First-principles data

Compound  Symmetry  System  Method  Work function [eV]
Mg5Sb  Cmmm  (100) surface, 4.4 Å film  DFT-PBEsol  3.90